DFT results

According to HSE, a neutral lithium-on-phosphorus antisite defect in LiEuPSe4 (Ama2, #40) (28-atom cell, μi = μi(pure element)) (remark: doubtful: it includes the strain energy of another functional's geometry) has a formation enthalpy of 1.11 eV.